First-principles data

* MnPd3O6 [Cmmm, No. 65], double counting: following, kelvin: 600: r2SCAN+DMFT at 600 K, paramagnetic largest screened local moment along one axis from paramagnetic DMFT 4.80 Bohr magnetons
* copper(II) chromite [I4_1/amd, No. 141], double counting: fixed, kelvin: 600: r2SCAN+DMFT at 600 K with a fixed double counting, paramagnetic largest screened local moment along one axis from paramagnetic DMFT 2.90 Bohr magnetons